Simulation summary

DD-PBE0 on HSE06 geometries run on 4H-silicon carbide, substitutional chlorine on the carbon site next to substitutional vanadium on the silicon site, 4H polytype, charge 0, spin 1, on the quasi-cubic site of C and the quasi-cubic site of Si, about Cs symmetry, nucleus: Cl with 2 Si at 2.23 to 2.24 Å and 1 V at 2.35 Å, part of the defect, 2.35 Å from the atom with the most spin finished: C_Q(³⁵Cl) = 20.3 MHz, integrated spin magnetization in the atom's Voronoi volume = 0.037 electrons